DFT results

Within r²SCAN, the (100) surface of Mg3InN (Pm-3m) is found to have a surface formation energy of 0.8 J/m^2.
Within HSE06, AlCaN<sub>3</sub>Sn (Cc) is found to have a computed minimum vertical gap between the valence and conduction bands of 3.21 eV and a density of 4.49 g/cm³.
Within r²SCAN, S<sub>4</sub>Sc<sub>3</sub>Sr (R-3m) is found to have a K<sub>0</sub> of 90 GPa.
Within r²SCAN, RhAs2 (P21/c) is found to have a magnetic moment per atom of 0.0 Bohr magnetons per atom.
Within r²SCAN, the CaGeO<sub>4</sub>Zn (120) surface (Pnma) is found to have a surface formation energy of 1.0 J/m^2.
Within r²SCAN, a neutral N vacancy in GaMo<sub>6</sub>N<sub>2</sub>Ni<sub>3</sub> (R32) (N-rich regime) is found to have an E<sub>form</sub> of 1.9 eV.
Ge<sub>2</sub>I<sub>6</sub>Zn (Cm) was studied in HSE06, where its computed minimum vertical gap between the valence and conduction bands equals 2.78 eV and its computed SOC-corrected band gap equals 2.56 eV.
Ac<sub>2</sub>Se<sub>7</sub>Si<sub>2</sub> (P2<sub>1</sub>/c) was studied in r²SCAN, where its magnetic moment per atom equals 0.0 Bohr magnetons per atom.
the Fe<sub>2</sub>Ga (0001) surface (P6<sub>2</sub>22) was studied in r²SCAN, where its surface formation energy equals 1.6 J/m^2.
AlGd<sub>3</sub>O<sub>6</sub> (Cmc2<sub>1</sub>) was studied in r²SCAN (remark: the magnetic order is undecided), where its maximum magnetic moment on an individual atom equals 6.86 Bohr magnetons, its saturation magnetization equals 0.60 T and its energy by which FM order is favored over the best competing order equals -3 meV per magnetic atom.
Within r²SCAN, HgN<sub>3</sub>Zr<sub>4</sub> (R3m) is found to have a magnetic moment per atom of 0.0 Bohr magnetons per atom.
Ba<sub>3</sub>Hf<sub>2</sub>Nb<sub>2</sub>O<sub>12</sub> (Pn-3m) (ion: Cu, by: interstitial, directions: 1) was studied in HSE06 (on a learned potential's structures, which DFT didn't relax again where its forces were small, with any size correction from that potential's own relaxations, and in HSE06's lattice), where its lowest barrier to long-range interstitial Cu migration with the HSE06 hybrid functional equals 3.99 eV.